{"formula": "amorphous In-Ga mixed oxide with a molar In-to-Ga ratio of 2:1", "case": "O atom (bonded to 4 In; 3.31 Å from the defect) at an O vacancy (charge +2; the missing O was bonded to 2 In and 1 Ga; nearest metals Ga at 1.8 Å, In at 2.5 Å, In at 2.6 Å, In at 2.9 Å and In at 3.4 Å)", "xc": "DFT (r2SCAN)", "remark": "not checked against measurements; a learned potential made the glass; includes a lasting rearrangement of the glass; without the cell's charged background, about 0.2 eV higher per unit of positive charge; with the core hole its sign may differ", "O 1s XPS binding energy shift (initial-state approximation) referenced to the mean of all O sites in the defect-free film [eV]": 0.55, "initial-state ΔBE(O 1s) vs. the same atom without the defect [eV]": 0.15}
{"formula": "non-crystalline Ga2O3", "case": "O atom (of a hydroxyl; neighbours Ga at 1.88 Å (which has 4 O), Ga at 2.08 Å (5 O); H at 0.977 Å; 0.98 Å from the defect) at interstitial H (charge +1; as a hydroxyl; nearest metals Ga at 2.4 Å, Ga at 2.5 Å, Ga at 2.5 Å, Ga at 2.7 Å and Ga at 2.8 Å)", "xc": "DFT (r2SCAN)", "remark": "not checked against measurements; a learned potential made the glass; without the cell's charged background, about 0.2 eV higher per unit of positive charge; with the core hole its sign may differ", "O 1s XPS binding energy shift (initial-state approximation) referenced to the mean of all O sites in the defect-free film [eV]": 0.35, "initial-state ΔBE(O 1s) vs. the same atom without the defect [eV]": 0.48}
{"formula": "amorphous InGaZnO4 of low density (5.24 g/cm³)", "case": "O atom (bonded to 3 In; 3.16 Å from the defect) at interstitial H (charge -1; as H on metal; nearest metals Zn at 1.6 Å, Zn at 2.6 Å, Ga at 2.7 Å, Zn at 3.1 Å and In at 3.1 Å)", "xc": "DFT (r2SCAN)", "remark": "not checked against measurements; a learned potential made the glass; usually not the lowest form at this charge; without the cell's charged background, about 0.2 eV higher per unit of positive charge; with the core hole its sign may differ", "O 1s XPS binding energy shift (initial-state approximation) referenced to the mean of all O sites in the defect-free film [eV]": -0.54, "initial-state ΔBE(O 1s) vs. the same atom without the defect [eV]": -0.05}
{"formula": "amorphous In-Ga-Zn oxide (In:Ga:Zn = 2:1:1)", "case": "O atom (bonded to 1 In, 1 Ga and 1 Zn; 3.02 Å from the defect) at an O vacancy holding one H (charge +1; as H on metal; the missing O was bonded to 1 In, 1 Ga and 1 Zn; nearest metals Ga at 1.7 Å, Zn at 2.1 Å, In at 2.1 Å, In at 3.6 Å and In at 3.8 Å)", "xc": "DFT (r2SCAN)", "remark": "not checked against measurements; a learned potential made the glass; without the cell's charged background, about 0.2 eV higher per unit of positive charge; with the core hole its sign may differ", "O 1s XPS binding energy shift (initial-state approximation) referenced to the mean of all O sites in the defect-free film [eV]": -0.06, "initial-state ΔBE(O 1s) vs. the same atom without the defect [eV]": 0.01}
{"formula": "amorphous In-Ga-Zn oxide (In:Ga:Zn = 4:1:1)", "case": "O atom (bonded to 4 In; 2.80 Å from the defect) at interstitial H (charge -1; as a hydroxyl; nearest metals Ga at 2.4 Å, In at 2.6 Å, In at 2.7 Å, In at 2.8 Å and In at 3.2 Å)", "xc": "DFT (r2SCAN)", "remark": "not checked against measurements; a learned potential made the glass; metals trap two of the electrons, and in HSE06 such forms are almost never as stable as charge +1; includes a lasting rearrangement of the glass; without the cell's charged background, about 0.2 eV higher per unit of positive charge; with the core hole its sign may differ", "O 1s XPS binding energy shift (initial-state approximation) referenced to the mean of all O sites in the defect-free film [eV]": -0.31, "initial-state ΔBE(O 1s) vs. the same atom without the defect [eV]": -0.23}
{"formula": "amorphous In-Ga mixed oxide with a molar In-to-Ga ratio of 1:5", "case": "O atom (bonded to 3 Ga; 3.20 Å from the defect) at interstitial H (charge -1; as a hydroxyl; nearest metals Ga at 2.4 Å, Ga at 2.7 Å, In at 2.7 Å, Ga at 2.9 Å and Ga at 3.6 Å)", "xc": "DFT (r2SCAN)", "remark": "not checked against measurements; a learned potential made the glass; metals trap two of the electrons, and in HSE06 such forms are almost never as stable as charge +1; includes a lasting rearrangement of the glass; without the cell's charged background, about 0.2 eV higher per unit of positive charge; with the core hole its sign may differ", "O 1s XPS binding energy shift (initial-state approximation) referenced to the mean of all O sites in the defect-free film [eV]": 0.43, "initial-state ΔBE(O 1s) vs. the same atom without the defect [eV]": 0.34}
{"formula": "a-InGaZnO (In:Ga:Zn = 1:3:6)", "case": "O atom (bonded to 1 In, 1 Ga and 2 Zn; 2.88 Å from the defect) at an O vacancy (charge 0; the missing O was bonded to 2 In, 1 Ga and 1 Zn; nearest metals Zn at 1.8 Å, In at 1.8 Å, Ga at 2.3 Å, In at 2.6 Å and Zn at 3.3 Å)", "xc": "DFT (r2SCAN)", "remark": "not checked against measurements; a learned potential made the glass; it may ionize in a larger cell; with the core hole its sign may differ", "O 1s XPS binding energy shift (initial-state approximation) referenced to the mean of all O sites in the defect-free film [eV]": -0.31, "initial-state ΔBE(O 1s) vs. the same atom without the defect [eV]": 0.06}
{"formula": "a-InGaZnO (In:Ga:Zn = 3:1:2)", "case": "O atom (bonded to 3 In and 1 Ga; 3.62 Å from the defect) at an O vacancy holding one H (charge +1; as H on metal; the missing O was bonded to 3 In; nearest metals In at 2.0 Å, In at 2.3 Å, In at 2.5 Å, Zn at 3.6 Å and In at 3.7 Å)", "xc": "DFT (r2SCAN)", "remark": "not checked against measurements; a learned potential made the glass; without the cell's charged background, about 0.2 eV higher per unit of positive charge; with the core hole its sign may differ", "O 1s XPS binding energy shift (initial-state approximation) referenced to the mean of all O sites in the defect-free film [eV]": -0.17, "initial-state ΔBE(O 1s) vs. the same atom without the defect [eV]": 0.03}
{"formula": "amorphous In-Ga mixed oxide with a molar In-to-Ga ratio of 3:1", "case": "O atom (bonded to 2 In and 1 Ga; to 3 In and 1 Ga without the defect; 2.47 Å from the defect) at an O vacancy (charge +2; the missing O was bonded to 3 In and 1 Ga; nearest metals In at 2.2 Å, Ga at 2.3 Å, In at 2.3 Å, In at 2.8 Å and Ga at 3.1 Å)", "xc": "DFT (r2SCAN)", "remark": "not checked against measurements; a learned potential made the glass; without the cell's charged background, about 0.2 eV higher per unit of positive charge; with the core hole its sign may differ", "O 1s XPS binding energy shift (initial-state approximation) referenced to the mean of all O sites in the defect-free film [eV]": 0.21, "initial-state ΔBE(O 1s) vs. the same atom without the defect [eV]": 0.55}
{"formula": "amorphous In-Zn mixed oxide with a molar In-to-Zn ratio of 1:2", "case": "O atom (bonded to 3 In and 1 Zn; 3.44 Å from the defect) at interstitial H (charge +1; as a hydroxyl; nearest metals Zn at 2.4 Å, Zn at 2.6 Å, Zn at 2.6 Å, In at 2.7 Å and Zn at 2.8 Å)", "xc": "DFT (r2SCAN)", "remark": "not checked against measurements; a learned potential made the glass; without the cell's charged background, about 0.2 eV higher per unit of positive charge; with the core hole its sign may differ", "O 1s XPS binding energy shift (initial-state approximation) referenced to the mean of all O sites in the defect-free film [eV]": 0.12, "initial-state ΔBE(O 1s) vs. the same atom without the defect [eV]": -0.06}
{"formula": "amorphous In-Ga-Zn oxide (In:Ga:Zn = 4:2:3)", "case": "O atom (bonded to 2 In and 1 Zn; 3.88 Å from the defect) at an O vacancy holding one H (charge -1; as H on metal; the missing O was bonded to 1 In, 1 Ga and 2 Zn; nearest metals Ga at 1.7 Å, Zn at 2.1 Å, In at 2.5 Å, Zn at 2.9 Å and Zn at 3.5 Å)", "xc": "DFT (r2SCAN)", "remark": "not checked against measurements; a learned potential made the glass; it may ionize in a larger cell; metals trap two of the electrons, and in HSE06 such forms are almost never as stable as charge +1; without the cell's charged background, about 0.2 eV higher per unit of positive charge; with the core hole its sign may differ", "O 1s XPS binding energy shift (initial-state approximation) referenced to the mean of all O sites in the defect-free film [eV]": -0.30, "initial-state ΔBE(O 1s) vs. the same atom without the defect [eV]": -0.01}
{"formula": "amorphous In-Zn mixed oxide with a molar In-to-Zn ratio of 1:1", "case": "O atom (bonded to 3 In and 1 Zn; 3.40 Å from the defect) at an O vacancy holding two H (charge +2; as one H on metal and a hydroxyl; the missing O was bonded to 2 In and 1 Zn; nearest metals Zn at 1.9 Å, In at 2.0 Å, In at 2.3 Å, In at 3.2 Å and In at 3.4 Å)", "xc": "DFT (r2SCAN)", "remark": "not checked against measurements; a learned potential made the glass; without the cell's charged background, about 0.2 eV higher per unit of positive charge; with the core hole its sign may differ", "O 1s XPS binding energy shift (initial-state approximation) referenced to the mean of all O sites in the defect-free film [eV]": 0.23, "initial-state ΔBE(O 1s) vs. the same atom without the defect [eV]": 0.27}